[r2SCAN with HSE06 band edges] ScNiSi/InP (100) contact (remark: this method failed its lab check): electron barrier = 0.20 eV, hole barrier = 1.13 eV